| formula | symmetry | theory | remark | formation energy [eV/atom] |
|---|---|---|---|---|
| Hf2VS5Te | P3m1 | MACE-MPA-0 (machine-learned potential) | doubtful: it includes the strain energy of another functional's geometry | -1.12 |
| CrPd2Zn6 | C2/m | MACE-MPA-0 (machine-learned potential) | - | -0.20 |
| YCuCoP2 | I-4m2 | PET-OMat-S (machine-learned potential) | - | -0.82 |
| In5HfN6 | C2/m | PET-OMat-S (machine-learned potential) | - | -0.04 |
| TiTa2NiSi4 | Pmm2 | HSE06 | - | -0.34 |
| MoRh | Cmmm | RPA@r2SCAN | - | -0.11 |
| Ti5Ru7 | P-3m1 | SevenNet-l3i5 (machine-learned potential) | - | -0.30 |
| Ti3Ru2Mg3 | P-62m | MACE-MPA-0 (machine-learned potential) | - | -0.21 |